Simulation summary

With MACE-MPA-0 (machine-learned potential), we obtain for HfIn2Nb3 (P1) (remark: doubtful: the cell and its end members may not have kept one structure) an energy of mixing from Nb2In and Hf2In in the Cmcm structure of 8.765 meV/atom.